Within transition-state theory on HSE06-D3(BJ)//r2SCAN+rVV10, the reaction O-H* + Hf(NMe2)4 → O-Hf(NMe2)3* + HNMe2 (Hf(NMe2)4 = tetrakis(dimethylamido)hafnium) at a full inhibitor layer of imidazole (bound by imidazole + OH* → C3H3N2* + H2O; 3.3 per nm²) on a-HfO2 slab with 6.7 surface OH per nm² (1.19 nm² periodic slab, gas held at 10 Pa) (remark: not checked against measurements; one patch of a glass that a learned potential made; with estimated vibrations) is found to have a log10 of the net rate per site in s⁻¹ at 150 °C, ignoring competing reactions of 4.1, a log10 of the net rate per site in s⁻¹ at 250 °C, ignoring competing reactions of 4.1 and a log10 of the net rate per site in s⁻¹ at 350 °C, ignoring competing reactions of 4.0.